First-principles data

zinc blende GaP, antisite phosphorus on the gallium sublattice, charge 0, C3v symmetry, atom: the defect's P, with 3 P as neighbours | DFT-r2SCAN | single-atom spring constant k_max along the stiffest direction with all other atoms clamped: 14.2 eV/Å² | intermediate principal value of the onsite force-constant tensor Φii (all other atoms clamped): 14.2 eV/Å² | smallest eigenvalue of the on-site force-constant matrix with all other atoms held fixed: 5.12 eV/Å²